Calculated properties

formula  space group  case  experimental value  theory  result
niobium  Pm-3n  (211) face  Nb (Im-3m): mean surface energy = 2.21 J/m² (at melting point, in vacuum, zero creep)  r2SCAN+rVV10  surface energy 2.5 J/m²
Er3CuAl3Ge2  P-62m  (11-20) surface  -  GGA-PBEsol  surface energy 1.4 J/m²
LaCu$_{2}$Ga$_{2}$  I4/mmm  -  -  r2SCAN+rVV10  shear modulus 34 GPa; Young's modulus 92 GPa
CdBe$_{2}$Se$_{3}$  Fdd2  -  -  HSE06 with spin-orbit coupling where it matters, at 300 K  density-of-states mass of the holes in HSE06 0.66 mₑ
Fe$_{2}$Pd$_{3}$  Cmcm  V$_{\mathrm{Fe}}^{0}$  -  r²SCAN  change of the net moment by a vacancy -3.28 μB
ScIr$_{2}$In  P4/mmm  -  -  r²SCAN  net magnetic moment 0.0 μB per atom
cubic germanium telluride  -  -  density = 6.16 g/cm³ (cubic, 298 K); GeTe (R3m): cohesive energy = 589 kJ/mol (heats of formation)  r2SCAN+rVV10  density 6.28 g/cm³; cohesive energy 3.29 eV/atom
Th$_{4}$Ge$_{3}$N$_{2}$  C2/m  -  -  r²SCAN  net magnetic moment 0.0 μB per atom